Calculated properties

Calculations on trigonal As1 Ga3 In1 Sb3 (space group P3m1, no. 156) with PET-OMAD-S (machine-learned potential) yield a formation energy of -0.1 eV per atom.
Calculations on tetragonal Ba1 Cl1 P1 (space group I4mm, no. 107) with PBEsol yield a formation energy of -0.9 eV per atom.
Calculations on tetragonal strontium iron niobate (space group P4/mmm, no. 123) with LDA (remark: not the ground state; doubtful: it includes the strain energy of another functional's geometry) yield a formation energy of -2.8 eV per atom.
Calculations on orthorhombic Mg5 Se6 Zn1 (space group Cmmm, no. 65) with r2SCAN (remark: doubtful: it includes the strain energy of another functional's geometry) yield a formation energy of -1.3 eV per atom.
Calculations on tetragonal Hf1 O6 Sr2 Zr1 (space group P4/mmm, no. 123) with SCAN (remark: doubtful: it includes the strain energy of another functional's geometry) yield a formation energy of -3.7 eV per atom.
With PBE, we obtain for cubic Br4 Cu1 Na3 (space group P4̄3m, no. 215) a formation energy of -1.3 eV per atom.
Calculations on rhombohedral Fe3 Pd1 (space group R3̄m, no. 166) with PBEsol yield a formation energy of 0.1 eV per atom.
With PBE, we obtain for monoclinic Co1 Hf1 Ni2 Si4 (space group Pm, no. 6) (remark: doubtful: it includes the strain energy of another functional's geometry) a formation energy of -0.4 eV per atom.
Calculations on orthorhombic Ag3 Cu3 Sn2 (space group Pmm2, no. 25) with AM05 yield a formation energy of 0.1 eV per atom.
Calculations on GeSb2O6 (space group P-31m) with r2SCAN yield a formation energy of -1.4 eV per atom.
With PBEsol, we obtain for orthorhombic Hf2 N2 O1 (space group Cmc2₁, no. 36) (remark: doubtful: it includes the strain energy of another functional's geometry) a formation energy of -2.0 eV per atom.
Calculations on monoclinic In4 S3 Se1 (space group Pm, no. 6) with r2SCAN+D3(BJ) (remark: doubtful: it includes the strain energy of another functional's geometry) yield a formation energy of -0.7 eV per atom.
Calculations on TaV3O8 (space group Cmmm) with PBE yield a formation energy of -2.5 eV per atom.
With SCAN, we obtain for B2 TaRu (space group Pm-3m) a formation energy of -0.3 eV per atom.
With PBE, we obtain for hexagonal Mo1 Re1 S4 (space group P6̄m2, no. 187) (remark: doubtful: it includes the strain energy of another functional's geometry) a formation energy of -0.6 eV per atom.
Calculations on orthorhombic Ge1 Hf1 Nb2 O8 (space group Pmm2, no. 25) with PBE (remark: doubtful: it includes the strain energy of another functional's geometry) yield a formation energy of -2.4 eV per atom.